Computed values

Na₄NiO₃Tl (P4/mmm, no. 123) by r²SCAN -> bulk modulus B 53 GPa
O₁₀SSi₄ (C2, no. 5) by r2SCAN+rVV10 -> bulk modulus B 44 GPa